First-principles data

compound & space group & method & result \\
\hline
K2MgMo2O8·2H2O & P-1 & DFT-r2SCAN & single-crystal elastic constant C44 14.5 GPa; single-crystal elastic constant C55 15.5 GPa; single-crystal elastic constant C66 20.4 GPa; single-crystal elastic constant C14 4.8 GPa; single-crystal elastic constant C15 0.8 GPa; single-crystal elastic constant C16 -9.5 GPa \\
Sc$_{2}$Rh$_{2}$Ga$_{3}$Ge & Cm & DFT-r2SCAN & single-crystal elastic constant C44 81.7 GPa; single-crystal elastic constant C55 66.8 GPa; single-crystal elastic constant C66 28.3 GPa; single-crystal elastic constant C15 0.6 GPa; single-crystal elastic constant C25 4.0 GPa; single-crystal elastic constant C35 1.6 GPa \\
Ti$_{3}$O$_{5}$(SeO$_{3}$) & P1 & DFT-r2SCAN & single-crystal elastic constant C24 4.2 GPa; single-crystal elastic constant C25 -3.3 GPa; single-crystal elastic constant C26 6.6 GPa; single-crystal elastic constant C34 12.7 GPa; single-crystal elastic constant C35 -23.1 GPa; single-crystal elastic constant C36 -7.5 GPa \\
SrLa$_{8}$Ir$_{5}$ & C2/m & DFT-r2SCAN & single-crystal elastic constant C46 3.6 GPa \\
HfTi$_{2}$NiPd$_{3}$As$_{4}$ & Pm & DFT-r2SCAN & single-crystal elastic constant C11 183 GPa; single-crystal elastic constant C12 108 GPa; single-crystal elastic constant C13 95.0 GPa; single-crystal elastic constant C22 212 GPa; single-crystal elastic constant C23 117 GPa; single-crystal elastic constant C33 247 GPa \\
FeIn(BO$_{3}$)$_{2}$ & R-3 & r²SCAN+U & single-crystal elastic constant C15 -7.1 GPa \\
K$_{2}$CaP$_{2}$O$_{7}$ & P2$_{1}$/c & DFT-r2SCAN & single-crystal elastic constant C11 107 GPa; single-crystal elastic constant C12 30.0 GPa; single-crystal elastic constant C13 30.4 GPa; single-crystal elastic constant C22 90.5 GPa; single-crystal elastic constant C23 19.7 GPa; single-crystal elastic constant C33 83.3 GPa \\
Pd6Zn2B & Fm-3m & DFT-r2SCAN & single-crystal elastic constant C11 217 GPa; single-crystal elastic constant C12 145 GPa; single-crystal elastic constant C44 63.4 GPa \\
potassium tetrathioantimonate & Cmc2$_{1}$ & r²SCAN+rVV10 & single-crystal elastic constant C44 8.0 GPa; single-crystal elastic constant C55 0.6 GPa; single-crystal elastic constant C66 7.7 GPa \\
Y$_{2}$CrO$_{5}$ & Pnma & r²SCAN+U & single-crystal elastic constant C44 93.4 GPa; single-crystal elastic constant C55 61.1 GPa; single-crystal elastic constant C66 73.2 GPa \\
PdSe$_{6}$Br$_{2}$ & P-1 & r²SCAN+rVV10 & single-crystal elastic constant C11 21.8 GPa; single-crystal elastic constant C12 14.0 GPa; single-crystal elastic constant C13 9.5 GPa; single-crystal elastic constant C22 38.2 GPa; single-crystal elastic constant C23 21.2 GPa; single-crystal elastic constant C33 71.7 GPa \\
Ba$_{2}$Ag$_{2}$S$_{3}$ & C2/m & r²SCAN+rVV10 & single-crystal elastic constant C44 42.7 GPa; single-crystal elastic constant C55 27.5 GPa; single-crystal elastic constant C66 2.2 GPa; single-crystal elastic constant C15 8.6 GPa; single-crystal elastic constant C25 0.1 GPa; single-crystal elastic constant C35 -2.4 GPa \\
Y$_{2}$PtAg & Amm2 & DFT-r2SCAN & single-crystal elastic constant C44 19.6 GPa; single-crystal elastic constant C55 34.5 GPa; single-crystal elastic constant C66 40.1 GPa \\
CaIrSn$_{2}$ & Cmcm & DFT-r2SCAN & single-crystal elastic constant C11 158 GPa; single-crystal elastic constant C12 46.4 GPa; single-crystal elastic constant C13 91.0 GPa; single-crystal elastic constant C22 128 GPa; single-crystal elastic constant C23 49.5 GPa; single-crystal elastic constant C33 117 GPa \\
BaVSbO$_{6}$ & P-31c & DFT-r2SCAN & single-crystal elastic constant C11 211 GPa; single-crystal elastic constant C12 115 GPa; single-crystal elastic constant C13 52.1 GPa; single-crystal elastic constant C33 106 GPa; single-crystal elastic constant C44 33.3 GPa; single-crystal elastic constant C15 19.4 GPa \\
Ti$_{6}$GeTe$_{2}$ & P-62m & DFT-r2SCAN & single-crystal elastic constant C11 174 GPa; single-crystal elastic constant C12 116 GPa; single-crystal elastic constant C13 80.8 GPa; single-crystal elastic constant C33 176 GPa; single-crystal elastic constant C44 55.1 GPa \\
ScTi3S6 & P-1 & DFT-r2SCAN & single-crystal elastic constant C24 7.2 GPa; single-crystal elastic constant C25 2.4 GPa; single-crystal elastic constant C26 -1.3 GPa; single-crystal elastic constant C34 1.8 GPa; single-crystal elastic constant C35 0.5 GPa; single-crystal elastic constant C36 -1.6 GPa \\
BaCoGa$_{2}$ & Cmcm & DFT-r2SCAN & single-crystal elastic constant C11 104 GPa; single-crystal elastic constant C12 20.7 GPa; single-crystal elastic constant C13 40.7 GPa; single-crystal elastic constant C22 73.6 GPa; single-crystal elastic constant C23 22.5 GPa; single-crystal elastic constant C33 96.8 GPa \\
Cu$_{2}$HgO$_{4}$ & I4$_{1}$/a & DFT-r2SCAN & single-crystal elastic constant C16 10.7 GPa \\
Sr$_{2}$Au$_{2}$In & C2/c & DFT-r2SCAN & single-crystal elastic constant C11 60.6 GPa; single-crystal elastic constant C12 28.7 GPa; single-crystal elastic constant C13 43.5 GPa; single-crystal elastic constant C22 71.8 GPa; single-crystal elastic constant C23 40.8 GPa; single-crystal elastic constant C33 77.9 GPa \\
Y2NiMnO6 & C2/m & r²SCAN+U & single-crystal elastic constant C11 291 GPa; single-crystal elastic constant C12 100 GPa; single-crystal elastic constant C13 146 GPa; single-crystal elastic constant C22 301 GPa; single-crystal elastic constant C23 138 GPa; single-crystal elastic constant C33 315 GPa \\
Sr$_{3}$Ag$_{2}$Ge$_{4}$ & C2/m & DFT-r2SCAN & single-crystal elastic constant C11 79.0 GPa; single-crystal elastic constant C12 37.5 GPa; single-crystal elastic constant C13 33.5 GPa; single-crystal elastic constant C22 98.7 GPa; single-crystal elastic constant C23 39.7 GPa; single-crystal elastic constant C33 90.6 GPa \\
MgAuF$_{6}$ & R-3 & DFT-r2SCAN & single-crystal elastic constant C11 58.1 GPa; single-crystal elastic constant C12 4.6 GPa; single-crystal elastic constant C13 31.9 GPa; single-crystal elastic constant C33 80.1 GPa; single-crystal elastic constant C44 43.5 GPa; single-crystal elastic constant C14 -19.8 GPa \\
Pd3Au8 & C2/m & DFT-r2SCAN & single-crystal elastic constant C46 -1.8 GPa \\